Q: What does r²SCAN+rVV10 give for Ca/W-codoped Hf0.5Zr0.5O2 in the antipolar Pbca phase, 3.12 cation% Ca and 3.12 cation% W (zero external stress, random alloy modelled by one Hf15Zr15CaWO64 SQS)?
A: The average Bader charge per Ca atom is 1.58 e, the average Bader charge per Hf atom is 2.73 e, the average Bader charge per Zr atom is 2.69 e, the average Bader charge per W atom is 3.14 e and the average Bader charge per O atom is -1.34 e.

Q: What does r²SCAN+rVV10 give for HfO2:Ca (Pca2₁, 6.25% cation-site substitution, 3.12% of O sites vacant for charge balance) (-2% biaxial strain relative to the polar phase's (001) plane, lowest-energy orientation for this phase, one Hf30Ca2O62 SQS cell)?
A: The average Bader charge per Ca atom is 1.58 e, the average Bader charge per Hf atom is 2.72 e and the average Bader charge per O atom is -1.37 e.